Computed values

## Ti$_2$RuB$_2$ (space group P4/mbm)
rMS-RPBEl results
ΔH$_f$: -0.9 eV per atom

## MgPtCuGa (space group F-43m)
MACE-MPA-0 (machine-learned potential) results
ΔH$_f$: -0.5 eV per atom

## Cd4HgS2Se3 (space group R3m)
vdW-DF2 results
ΔH$_f$: -0.5 eV per atom

## Na$_2$HgSiS$_2$Se$_2$ (space group Fmm2)
PBEsol results
ΔH$_f$: -0.7 eV per atom

## Hf2V2CN3 (space group P4/mmm)
SevenNet-0 (machine-learned potential) results
ΔH$_f$: -1.2 eV per atom

## NaKH$_2$ (space group R3m)
PBEsol results
ΔH$_f$: -0.1 eV per atom

## AlPTe$_3$Se (space group P1)
optB88-vdW results
ΔH$_f$: -0.2 eV per atom

## TiAgAl$_6$ (space group P4/mmm)
PBEsol results
ΔH$_f$: -0.1 eV per atom

## W$_3$TiC$_4$ (space group Cmm2)
revTPSS results
ΔH$_f$: -0.2 eV per atom

## Ba$_3$Be$_3$As$_2$PH$_3$ (space group R3)
PET-OMAD-S (machine-learned potential) results
ΔH$_f$: -0.7 eV per atom

## SrSnS$_2$ (space group R$\bar{3}$m)
LDA results
remark: doubtful: it includes the strain energy of another functional's geometry
ΔH$_f$: -1.4 eV per atom

## CuInC$_4$N$_4$ (space group P$\bar{4}$3m)
r2SCAN results
ΔH$_f$: 0.3 eV per atom

## HfPtSSe$_3$ (space group Pm)
r2SCAN+D3(BJ) results
ΔH$_f$: -1.0 eV per atom

## Y$_2$Sc$_3$In$_2$N$_7$ (space group R3m)
r2SCAN+D3(BJ) results
ΔH$_f$: -1.5 eV per atom

## Ba$_4$Au$_2$AsP (space group P2/m)
r2SCAN results
ΔH$_f$: -1.1 eV per atom

## TaHfMo$_2$P$_4$ (space group Pmm2)
r2SCAN results
ΔH$_f$: -0.9 eV per atom

## Y$_4$ScAl$_5$ (space group P4/mmm)
PET-OMat-S (machine-learned potential) results
ΔH$_f$: -0.4 eV per atom

## MgZnO2 (space group Pmc21)
MS0 results
remark: doubtful: it includes the strain energy of another functional's geometry
ΔH$_f$: -2.2 eV per atom

## Mg2ZnN2 (space group C2/m)
r2SCAN results
ΔH$_f$: -0.6 eV per atom

## CuAgZnSnSe4 (space group I-4)
r2SCAN results
ΔH$_f$: -0.4 eV per atom

## Ti$_2$VCu (space group P4$_2$/mmc)
OFR2 results
ΔH$_f$: 0.0 eV per atom

## InGa3PSb3 (space group R3m)
HSE06 results
ΔH$_f$: -0.2 eV per atom

## CdZnSe$_2$ (space group Pmc2$_1$)
PET-OMAD-S (machine-learned potential) results
ΔH$_f$: -0.6 eV per atom

## Ca$_2$AgMg (space group Amm2)
HSE06 results
ΔH$_f$: -0.1 eV per atom